Calculated properties

[DFT (PBEsol)] HfZrS4 [Cm] (remark: doubtful: it includes the strain energy of another functional's geometry): ZrS2–HfS2 mixing energy (P63mc endmembers as reference) = -0.042 meV/atom